Calculated properties

Crystal  Symmetry  Case  Theory  Remark  Result
wurtzite Al0.67Sc0.33N with Zn on 18.8% of the cation sites and compensating vacancies on 6.25% of the N sites  -  stress-free, one quasi-random Al23Sc16Zn9N45 cell, lowest unconstrained path found for polarization reversal in 48 formula units  r2SCAN+rVV10  -  cell volume per cation at the saddle point 23.05 Å^3; axial ratio c/a of the saddle-point configuration 1.330; calculated energy band gap (at the transition state) 1.06 eV
CH3 on CH3-precovered Rh(111) (precoverage 6.0 nm⁻²)  -  in-plane cell area 1.01 nm²  RPBE//rev-vdW-DF2  the same calculation in rev-vdW-DF2 missed its lab check on clean surfaces  binding energy to the surface (negative if bound) -1.14 eV; adsorption energy difference from the bare surface (positive if weaker) 0.28 eV
Mn + Ge system (two neutral atoms in free space)  -  lowest state found, impact parameter b = 0, vs. Ecm  scalar-relativistic ωB97M-V  not checked against measurements  minimum approach distance at an energy of 1000 eV 0.538 Å; minimum approach distance at an energy of 3000 eV 0.3811 Å
wurtzite OZn  P6_3mc  point defect Er(Zn), +1 charge state, excluding phonon scattering by free carriers, isotropic average  r2SCAN + T-matrix and Boltzmann transport  this method missed its lab check on dopants that give free carriers; the defect's scattering is probably a little low  phonon thermal conductivity at 300 K and a defect density of 1 × 10¹⁷ cm⁻³ 48.0 W/m·K; κL at 300 K with 1 × 10¹⁸ defects/cm³ 47.1 W/m·K; phonon contribution to the thermal conductivity at 300 K with 1 × 10¹⁹ defects per cm³ 41.7 W/m·K; κph (T = 300 K, N_def = 1 × 10²⁰ cm⁻³) 26.5 W/m·K; phonon heat conductivity for 1 × 10²¹ defects per cubic centimeter at 300 K 10.1 W/m·K
clean W(110)  -  reaction Hf(NMe2)4 → C8H23HfN4* + H* (by C-H scission; Hf(NMe2)4 = tetrakis(dimethylamido)hafnium) at a full inhibitor layer of hexafluoroacetylacetone (enol) (bound by Hhfac → C5HO2F6* + ½ H2; 2.0 per nm²), less one molecule per cell,, A = 1.48 nm² per cell  r2SCAN+rVV10  -  Bader charge on the reacting W atom in the transition state 0.11 e; Bader charge on the reacting C atom in the transition state 0.04 e; Bader charge on the reacting H atom in the transition state -0.06 e
clean Mo(110)  -  reaction MoCp2H2 → MoH(C5H5)2* + H* (MoCp2H2 = bis(cyclopentadienyl)dihydridomolybdenum), A = 1.12 nm² per cell  r2SCAN+rVV10  not checked against measurements; the product isn't quite the equation's  reaction energy from the separated reactants to the adsorbed products -4.38 eV
AlCl adsorbed on Al/Co-terminated CoAl(110)  -  in-plane cell area 0.91 nm²  r2SCAN+rVV10//rev-vdW-DF2  not checked against measurements; lies above a mixture of thinner and denser layers in rev-vdW-DF2; the slab's lower magnetic state isn't used  average adsorption energy per adsorbate at a coverage of 2.2 nm⁻² (negative if bound) -3.55 eV; average adsorption energy per adsorbate at a coverage of 3.3 nm⁻² (negative if bound) -3.55 eV; average adsorption energy per adsorbate at a coverage of 4.4 nm⁻² (negative if bound) -3.63 eV; average adsorption energy per adsorbate at a coverage of 5.5 nm⁻² (negative if bound) -3.64 eV
TiF(ads) → Ti(ads) + F(ads) on mixed Si/Ti-terminated Ti5Si3(0001)  -  -  RPBE//rev-vdW-DF2  this method puts whole depositions too far uphill; its magnetic state may differ from rev-vdW-DF2's; the program warned about an electronic state  ΔE_rxn (species adsorbed separately) -0.15 eV
amorphous In-Ga-Zn oxide (In:Ga:Zn = 4:1:1)  -  O atom (bonded to 2 In, 1 Ga and 1 Zn; 2.77 Å from the defect) at an O vacancy holding one H (charge -1; as H on metal; the missing O was bonded to 1 In and 2 Ga; nearest metals Zn at 1.7 Å, In at 1.8 Å, In at 2.3 Å, In at 2.4 Å and Ga at 3.5 Å)  r2SCAN  such values missed their lab check; a learned potential made the glass; metals trap two of the electrons, and in HSE06 such forms are almost never as stable as charge +1  nuclear quadrupole coupling constant C_Q of ¹⁷O 3.20 MHz; EFG asymmetry parameter η 0.63
quartz (O2Si)  P3_221  (F(i)–Zr(Si)) defect complex, in the q = -1 charge state  r2SCAN  -  average Bader charge of 2 O atoms 2.1 Å from the defect center -1.47 e; Bader charge of one O atom 2.4 Å from the defect center -1.47 e; Bader charge of one Si atom 2.8 Å from the defect center 3.21 e; Bader charge of one O atom 3.0 Å from the defect center (lower value of the 2 types at that distance) -1.62 e; partial charge q from Bader analysis of one O atom 3.0 Å away from the defect center, the higher in signed value of 2 types there -1.49 e; Bader charge of one Si atom 3.0 Å from the defect center 3.22 e
CO2 on unpassivated, bare Cu(111)  -  molecular adsorption, coverage 1.14 nm⁻²  vdW-DF2  the same calculation in r2SCAN+rVV10 missed its lab check  ΔE_ads (negative means binding) -0.15 eV
BaTiO3 with the perovskite structure  -  pseudomorphic (001) layer on SrRuO3, P4mm symmetry  DD-PBE0 on r2SCAN+rVV10 geometries  not checked against measurements  calculated energy band gap 3.37 eV